Calculated properties

cubic nickel monoaluminide (Pm-3m), freestanding 0.81-nm-thick (110)-oriented thin film, 4-atomic-layer-thick film / PBEsol on rescaled r2SCAN geometries (remark: not checked against measurements) / energy per atom relative to the bulk crystal at 0 K: 0.327 eV/atom / excess energy per unit nominal surface area at 0 K: 1.81 J/m²
tetragonal moly disilicide (I4/mmm), freestanding 1.13-nm-thick (110)-oriented thin film, 5-atomic-layer-thick film / RPBE on rescaled r2SCAN geometries (remark: not checked against measurements) / energy per atom relative to the bulk crystal at 0 K: 0.303 eV/atom / excess energy per unit nominal surface area at 0 K: 2.02 J/m²
Ir (Fm-3m), free-standing 0.65 nm diameter [100] nanowire, 9 atoms per repeat / r²SCAN (remark: not checked against measurements; magnetic here, unlike the bulk, perhaps spuriously) / energy per atom relative to the bulk crystal at 0 K: 1.939 eV/atom / excess energy per unit nominal surface area at 0 K: 3.54 J/m²
Co (P63/mmc), free-standing 1.06 nm thick (10-10) film, 10 atomic layers, both faces Co-terminated and cut 0.71 Å above the next layer / r2SCAN on rescaled PBEsol geometries (remark: not checked against measurements) / energy per atom relative to the bulk crystal at 0 K: 0.289 eV/atom / excess energy per unit nominal surface area at 0 K: 2.34 J/m²
PtSi (Pnma), free-standing 0.74 nm diameter [100] nanowire, 16 atoms per repeat, as Pt8Si8 / r²SCAN (remark: not checked against measurements; partly reconstructed from the ideal cut) / energy per atom relative to the bulk crystal at 0 K: 0.792 eV/atom / excess energy per unit nominal surface area at 0 K: 1.55 J/m²
cubic nickel disilicide (Fm-3m), freestanding 0.61-nm-diameter nanowire oriented along the [100] direction, modeled as a periodic Ni4Si8 cell of 12 atoms / r²SCAN (remark: not checked against measurements; partly reconstructed from the ideal cut; magnetic here, unlike the bulk, perhaps spuriously) / energy per atom relative to the bulk crystal at 0 K: 0.876 eV/atom / excess energy per unit nominal surface area at 0 K: 1.64 J/m²
cubic aluminium (Fm-3m), freestanding 0.69-nm-thick (111)-oriented thin film, 3-atomic-layer-thick film / r²SCAN (remark: not checked against measurements) / energy per atom relative to the bulk crystal at 0 K: 0.256 eV/atom / excess energy per unit nominal surface area at 0 K: 0.89 J/m²
Os (P63/mmc), free-standing 0.22 nm thick (0001) film, 1 atomic layer / PBEsol on rescaled r2SCAN geometries (remark: not checked against measurements; the relaxation wasn't fully converged) / energy per atom relative to the bulk crystal at 0 K: 3.192 eV/atom / excess energy per unit nominal surface area at 0 K: 3.96 J/m²
hexagonal dipalladium silicide (P-62m), freestanding 0.55-nm-thick (0001)-oriented thin film, 3 atomic planes, top and bottom Pd/Si-terminated and truncated 1.75 Å above the next Pd/Si plane / RPBE on rescaled r2SCAN geometries (remark: not checked against measurements) / per-atom excess energy E_exc vs. bulk (0 K, extra atoms vs. diamond Si): 0.381 eV/atom / surface energy per nominal area at 0 K (excess atoms referenced to diamond-cubic Si): 1.15 J/m²
MoP (P-6m2), free-standing 0.48 nm thick (0001) film, 3 atomic layers, both faces P-terminated / RPBE on rescaled r2SCAN geometries (remark: not checked against measurements) / per-atom excess energy E_exc vs. bulk (0 K, extra atoms vs. black P): 0.549 eV/atom / surface energy per nominal area at 0 K (excess atoms referenced to black phosphorus): 1.44 J/m²
tetragonal tantalum monoarsenide (I41md), freestanding 0.44-nm-diameter nanowire oriented along the [100] direction, modeled as a periodic TaAs2 cell of 3 atoms / PBEsol on rescaled r2SCAN geometries (remark: not checked against measurements; the relaxation wasn't fully converged) / excess energy with respect to bulk at 0 K with grey arsenic as the reference for surplus atoms: 1.627 eV/atom / 0 K surface excess energy per nominal area with a grey arsenic reservoir for off-stoichiometric atoms: 1.67 J/m²
cubic ruthenium monosilicide (Pm-3m), freestanding 0.76-nm-thick (111)-oriented thin film, 9-layer slab, Si-terminated on both sides / r²SCAN (remark: not checked against measurements) / per-atom excess energy E_exc vs. bulk (0 K, extra atoms vs. diamond Si): 0.333 eV/atom / surface energy per nominal area at 0 K (excess atoms referenced to diamond-cubic Si): 1.63 J/m²
cubic molybdenum (Im-3m), freestanding 2.9-nm-thick (110)-oriented thin film, 13-atomic-layer-thick film / RPBE on rescaled r2SCAN geometries (remark: not checked against measurements) / energy per atom relative to the bulk crystal at 0 K: 0.182 eV/atom / excess energy per unit nominal surface area at 0 K: 2.66 J/m²
cubic columbium (Im-3m), freestanding 0.94-nm-thick (110)-oriented thin film, 4-atomic-layer-thick film / r²SCAN (remark: not checked against measurements) / energy per atom relative to the bulk crystal at 0 K: 0.532 eV/atom / excess energy per unit nominal surface area at 0 K: 2.19 J/m²
CoSi2 (Fm-3m), free-standing 1.32 nm diameter [110] nanowire, 41 atoms per repeat, as Co14Si27 / r²SCAN (remark: not checked against measurements; magnetic here, unlike the bulk, perhaps spuriously) / energy per atom relative to the bulk crystal at 0 K (excess atoms referenced to Co metal): 0.474 eV/atom / E_excess/A_nominal at 0 K (surplus atoms vs. metallic Co): 2.00 J/m²
cubic gold (Fm-3m), freestanding 1.56-nm-diameter nanowire oriented along the [100] direction, 45 atoms in one repeat length / RPBE on rescaled r2SCAN geometries (remark: not checked against measurements) / energy per atom relative to the bulk crystal at 0 K: 0.208 eV/atom / excess energy per unit nominal surface area at 0 K: 0.71 J/m²
tetragonal titanium trialuminide (I4/mmm), freestanding 0.64-nm-thick (001)-oriented thin film, D022 structure, 3 atomic layers, both faces Al-terminated / PBEsol on rescaled r2SCAN geometries (remark: not checked against measurements) / energy per atom relative to the bulk crystal at 0 K (excess atoms referenced to Al metal): 0.414 eV/atom / E_excess/A_nominal at 0 K (surplus atoms vs. metallic Al): 1.37 J/m²
cubic PtAl (P213), freestanding 1.69-nm-thick (111)-oriented thin film, asymmetric slab of 24 atomic layers, Pt-terminated top surface cut 0.87 Å above the next Al layer / r²SCAN (remark: not checked against measurements) / energy per atom relative to the bulk crystal at 0 K: 0.220 eV/atom / excess energy per unit nominal surface area at 0 K: 2.05 J/m²
cubic copper (Fm-3m), freestanding 1.99-nm-diameter nanowire oriented along the [110] direction, 69 atoms in one repeat length / RPBE on rescaled r2SCAN geometries (remark: not checked against measurements) / energy per atom relative to the bulk crystal at 0 K: 0.185 eV/atom / excess energy per unit nominal surface area at 0 K: 1.22 J/m²
cubic elemental tantalum (Im-3m), freestanding 0.7-nm-thick (110)-oriented thin film, 3-atomic-layer-thick film / r²SCAN (remark: not checked against measurements) / energy per atom relative to the bulk crystal at 0 K: 0.826 eV/atom / excess energy per unit nominal surface area at 0 K: 2.56 J/m²
hexagonal tantalum(III) nitride (P-6m2), freestanding 0.73-nm-diameter nanowire oriented along the [10-10] direction, modeled as a periodic Ta10N10 cell of 20 atoms / PBEsol on rescaled r2SCAN geometries (remark: not checked against measurements) / energy per atom relative to the bulk crystal at 0 K: 1.289 eV/atom / excess energy per unit nominal surface area at 0 K: 3.55 J/m²
hexagonal niobium disilicide (P6222), freestanding 0.48-nm-diameter nanowire oriented along the [2-1-10] direction, modeled as a periodic Nb2Si4 cell of 6 atoms / PBEsol on rescaled r2SCAN geometries (remark: not checked against measurements; partly reconstructed from the ideal cut) / energy per atom relative to the bulk crystal at 0 K: 1.585 eV/atom / excess energy per unit nominal surface area at 0 K: 2.11 J/m²
orthorhombic nickel monosilicide (Pnma), freestanding 0.77-nm-thick (100)-oriented thin film, slab of 12 atomic layers cleaved to leave Si 0.87 Å above the underlying Ni plane on each face / RPBE on rescaled r2SCAN geometries (remark: not checked against measurements) / energy per atom relative to the bulk crystal at 0 K: 0.372 eV/atom / excess energy per unit nominal surface area at 0 K: 1.87 J/m²
tetragonal copper dialuminide (I4/mcm), freestanding 0.37-nm-thick (101)-oriented thin film, slab of 6 atomic layers cleaved to leave Al 0.34 Å above the underlying Cu plane on each face / RPBE on rescaled r2SCAN geometries (remark: not checked against measurements) / energy per atom relative to the bulk crystal at 0 K: 0.507 eV/atom / excess energy per unit nominal surface area at 0 K: 1.02 J/m²
cubic rhodium aluminide (Pm-3m), freestanding 0.95-nm-diameter nanowire oriented along the [100] direction, modeled as a periodic Al8Rh8 cell of 16 atoms / RPBE on rescaled r2SCAN geometries (remark: not checked against measurements) / energy per atom relative to the bulk crystal at 0 K: 0.686 eV/atom / excess energy per unit nominal surface area at 0 K: 1.92 J/m²
cubic rhodium monosilicide (P213), freestanding 0.44-nm-diameter nanowire oriented along the [110] direction, modeled as a periodic Rh4Si4 cell of 8 atoms / r²SCAN (remark: not checked against measurements; partly reconstructed from the ideal cut) / energy per atom relative to the bulk crystal at 0 K: 1.459 eV/atom / excess energy per unit nominal surface area at 0 K: 2.02 J/m²
cubic IrAl (Pm-3m), freestanding 0.8-nm-diameter nanowire oriented along the [110] direction, modeled as a periodic Al8Ir8 cell of 16 atoms / PBEsol on rescaled r2SCAN geometries (remark: not checked against measurements) / energy per atom relative to the bulk crystal at 0 K: 1.218 eV/atom / excess energy per unit nominal surface area at 0 K: 2.93 J/m²
cubic metallic silver (Fm-3m), freestanding 3.08-nm-thick (111)-oriented thin film, 13-atomic-layer-thick film / PBEsol on rescaled r2SCAN geometries (remark: not checked against measurements) / energy per atom relative to the bulk crystal at 0 K: 0.068 eV/atom / excess energy per unit nominal surface area at 0 K: 1.00 J/m²
tetragonal titanium monoaluminide (P4/mmm), freestanding 0.76-nm-diameter nanowire oriented along the [110] direction, indices of the four-atom cell, 8 atoms per repeat, as Al4Ti4 / r²SCAN (remark: not checked against measurements; magnetic here, unlike the bulk, perhaps spuriously) / energy per atom relative to the bulk crystal at 0 K: 1.077 eV/atom / excess energy per unit nominal surface area at 0 K: 2.05 J/m²
cubic trimolybdenum silicide (Pm-3n), freestanding 0.46-nm-thick (111)-oriented thin film, 7-layer slab, Si-terminated on both sides / PBEsol on rescaled r2SCAN geometries (remark: not checked against measurements) / per-atom excess energy E_exc vs. bulk (0 K, extra atoms vs. diamond Si): 1.133 eV/atom / surface energy per nominal area at 0 K (excess atoms referenced to diamond-cubic Si): 2.88 J/m²
tetragonal niobium monoarsenide (I41md), freestanding 0.52-nm-thick (100)-oriented thin film, 3-atomic-layer-thick film / PBEsol on rescaled r2SCAN geometries (remark: not checked against measurements) / energy per atom relative to the bulk crystal at 0 K: 1.067 eV/atom / excess energy per unit nominal surface area at 0 K: 2.55 J/m²
cubic cobalt monoaluminide (Pm-3m), freestanding 0.55-nm-diameter nanowire oriented along the [100] direction, modeled as a periodic Al3Co3 cell of 6 atoms / RPBE on rescaled PBEsol geometries (remark: not checked against measurements) / energy per atom relative to the bulk crystal at 0 K: 1.267 eV/atom / excess energy per unit nominal surface area at 0 K: 2.41 J/m²